1. Ta2Nb4C3N3 in P3m1: r2SCAN meta-GGA ΔE_f -0.96 eV per atom
2. In3GaAs4 in P-4m2: DFT-LDA ΔE_f -0.22 eV per atom
3. TlSrSCl in R3m, rhombohedral: PET-OMat-S (machine-learned potential) ΔE_f -1.68 eV per atom
4. Sc2RuAl in Fm-3m, cubic: r2SCAN meta-GGA ΔE_f -0.58 eV per atom
5. Ba5N2S2 in C2/m: r2SCAN+SOC ΔE_f -1.34 eV per atom
6. Sc2SiS in R-3m: RPA@r2SCAN ΔE_f -1.38 eV per atom
7. Ti2V3Mn in R-3m: RPA@r2SCAN ΔE_f -0.09 eV per atom
8. SbScSeSTe in Cm, monoclinic: rVV10 ΔE_f -0.94 eV per atom
9. Al2B5N6P in R3m, rhombohedral: HSE06 hybrid DFT ΔE_f -0.77 eV per atom
10. MgPb2Zn2Se5 in I-4m2, tetragonal: LAK (remark: doubtful: it includes the strain energy of another functional's geometry) ΔE_f -0.80 eV per atom
11. CaMgSe2 in R3m: MS2 ΔE_f -1.65 eV per atom
12. NaLiZrSe3 in C2/m, monoclinic: r2SCAN meta-GGA ΔE_f -1.54 eV per atom
13. Zn2SiGePAs3 in P1: WC ΔE_f -0.13 eV per atom
14. ordered NaLaS0.5Se1.5 in P3m1, trigonal: DFT (PBEsol) ΔE_f -1.73 eV per atom
15. Ti2IrRh3Sn2 in C222: r2SCAN meta-GGA ΔE_f -0.76 eV per atom
16. tristrontium diarsenide in P-3m1, trigonal: WC ΔE_f -1.22 eV per atom; vs experiment: Sr3As2 (phase not stated): formation enthalpy -147.3 kcal/mol (298 K)
17. Ba2OsInO6 in Fm-3m, cubic: HSE06 hybrid DFT (remark: not the ground state) ΔE_f -2.02 eV per atom
18. In4BAs5 in I-4: DFT (PBEsol) ΔE_f -0.09 eV per atom
19. LaIrAsO in P4/nmm, tetragonal: r2SCAN meta-GGA ΔE_f -2.05 eV per atom
20. TiRu3Al2 in Cmmm, orthorhombic: PET-OMat-S (machine-learned potential) ΔE_f -0.71 eV per atom
21. ordered Ti4FeZn0.5Cd0.5 in I4/mmm, tetragonal: SevenNet-0 (machine-learned potential) (remark: doubtful: it relaxed to a cell whose proportions differ from the given one's by over 8%) ΔE_f -0.19 eV per atom
22. Mg7Se6Te in R3m, rhombohedral: DFT (PBEsol) ΔE_f -1.15 eV per atom
23. Fe6Sn3Si2Ge in Immm, orthorhombic: AM05 ΔE_f -0.04 eV per atom
24. NiAgAl in Cmcm, orthorhombic: DFT (PBEsol) ΔE_f -0.30 eV per atom
25. ordered Ba0.5Ca0.5PAs in P-1, triclinic: DFT (PBEsol) ΔE_f -0.72 eV per atom
26. chalcopyrite zinc germanium diarsenide: DFT (PBEsol) ΔE_f -0.13 eV per atom; vs experiment: formation enthalpy -73.2 kJ/mol
27. In3As2P in I-4m2, tetragonal: PET-OMAD-S (machine-learned potential) ΔE_f -0.20 eV per atom
28. Mg2ZrIn in P4/mmm: revTPSS (remark: doubtful: it includes the strain energy of another functional's geometry) ΔE_f -0.04 eV per atom
29. RhNi7 in Fm-3m, cubic: rSCAN (remark: doubtful: it includes the strain energy of another functional's geometry) ΔE_f 0.01 eV per atom
30. NbHfS4 in P-6m2, hexagonal: HSE06+D3(BJ) ΔE_f -1.42 eV per atom
31. AuIn5S4Se4 in P-42m: DFT (PBEsol) ΔE_f -0.46 eV per atom
32. CuHg2GaTe4 in Cm, monoclinic: DFT (PBEsol) ΔE_f -0.15 eV per atom